Task: estimate the DFT-PBEsol result for Co2 Fe3 Mn3 Ni2 (P4mm) (remark: doubtful).
Answer: formation energy from the elements 0.01 eV atom⁻¹

Task: estimate the r²SCAN+SOC result for Ag3 Cu1 (R-3m).
Answer: calculated Eg 0.00 eV

Q: What does hybrid DFT (HSE06) give for the (110) surface plane of Al1 Mn1 V4 (P4/mmm) (d_slab = 4.2 Å) (remark: doubtful: it includes the strain energy of another functional's geometry)?
A: The γ_surf is 2.49 J m⁻².

Q: What does DFT (r2SCAN) give for a neutral antimony antisite on the phosphorus site (Sb(P)) in ordered LaPtSb0.5P0.5 (P3m1) (24-atom supercell, elemental reference states)?
A: The defect formation energy is 0.44 eV.

Q: What does SevenNet-0 (machine-learned potential) give for Zr4Co3NiGe4 (I-42m)?
A: The bulk modulus K is 147 GPa.

Q: What does DFT-PBEsol give for the (10-10) surface plane of Ga1 In2 La3 (P-3m1) (d_slab = 18.8 Å)?
A: The density of electronic states g(E) within roughly 0.2 eV on either side of the Fermi level is 0.655 states/eV per atom.

Task: estimate the DFT (r2SCAN) result for Al1 As1 S1 Zn1 (R3m).
Answer: formation energy from the elements -0.81 eV atom⁻¹

Task: estimate the hybrid DFT (HSE06) result for the (101) surface of NbAu4 (I4/m) (10.5 Å film).
Answer: density of electronic states g(E) within roughly 0.2 eV on either side of the Fermi level 0.358 states/eV per atom

Task: estimate the r²SCAN+rVV10 result for the (001) surface plane of Hf4 N4 Nb1 (I4/m) (d_slab = 9.1 Å) (remark: doubtful: it includes the strain energy of another functional's geometry).
Answer: γ_surf 2.05 J m⁻²

Q: What does r²SCAN+D3(BJ) give for an atomically thin sheet of Nb2 Pt1 S4 Se2 (C2/m) (1-layer slab)?
A: The E_vac − EF is 5.36 eV.

Q: What does LDA (VWN) give for F1 H1 Mg4 N2 (Imma) (remark: doubtful)?
A: The reciprocal of the direction-averaged inverse hole effective mass is 0.956 m_e.

Q: What does DFT (LDA) give for sodium tetraiodoaluminate (I-4)?
A: The CBM effective mass is 0.43 m_e.

Q: What does PET-MAD-S 1.6 (machine-learned potential) give for a neutral selenium monovacancy (V(Se)) (site 1 of 2) in Cd5 Se2 Te4 Zn1 (P3m1) (48-atom supercell, elemental reference states)?
A: The defect formation energy is 3.01 eV.

Task: estimate the optPBE-vdW result for a lithium substitutional on silicon (Li(Si)) in Mn5Si3-type pentaniobium trisilicide (1-in-12 replacement).
Answer: density of electronic states g(E) within roughly 0.4 eV on either side of the Fermi level 0.673 states/eV per atom

Task: estimate the SOGGA11 result for ordered Hf0.5Ti1.5CAs (P3m1).
Answer: density of electronic states g(E) within roughly 0.4 eV on either side of the Fermi level 0.568 states/eV per atom

Q: What does hybrid DFT (HSE06) give for Cu2 Lu1 Si2 (I4/mmm)?
A: The calculated Eg is 0.00 eV.
In the lab, Cu2 Lu1 Si2 (I4/mmm) shows a band gap of 0 eV (a metal, no gap).

Task: estimate the hybrid DFT (HSE06) result for Al1 As4 B1 Ga2 (Cm).
Answer: calculated Eg 1.18 eV

Q: What does DFT-PBEsol give for the (10-10) surface plane of Ce1 In1 Pd2 (P63/mmc) (d_slab = 8.0 Å)?
A: The average nearest-neighbor distance is 2.733 angstrom, the distance between the top and bottom atomic planes of the slab is 6.160 angstrom and the min. internuclear distance is 2.652 angstrom.

Q: What does PET-MAD-S 1.6 (machine-learned potential) give for a titanium substitutional on zirconium (Ti(Zr)) in Nb1 V4 Zr1 (F-43m) (1-in-4 replacement)?
A: The substitution energy E_sub is -0.12 eV.

Q: What does hybrid DFT (HSE06) give for a bismuth substitutional on tungsten (Bi(W)) in ω-tungsten diboride (1-in-16 replacement)?
A: The density of electronic states g(E) within roughly 0.4 eV on either side of the Fermi level is 0.227 states/eV per atom.

Task: estimate the r²SCAN+SOC result for the (11-20) surface plane of In2 Ir1 Mg4 Pt1 (P-6m2) (d_slab = 11.5 Å).
Answer: E_vac − EF 4.26 eV

Q: What does rMS-RPBEl give for W substituting for Pt (site 1 of 2) in Pt3Al (I4/mcm) (1 in 24) (remark: doubtful)?
A: The substitution energy E_sub is 1.19 eV.

Task: estimate the DFT-PBEsol result for a neutral gallium antisite on the lanthanum site (Ga(La)) in Co1 Ga6 La1 (P4/mmm) (supercell of 32 atoms).
Answer: density of electronic states g(E) within roughly 0.4 eV on either side of the Fermi level 0.474 states/eV per atom

Task: estimate the DFT-PBEsol result for Au6 Cu7 (R-3m).
Answer: formation energy from the elements 0.00 eV atom⁻¹